crystal  system  functional  lattice constant a [Å]  lattice constant c [Å]  mean distance from the doped site to its 4 nearest neighbours [Å]  change in volume per atom [%]
w-AlN  substitutional Ru on the Al site, 1 in 36  r2SCAN meta-GGA  3.119  4.972  2.043  0.631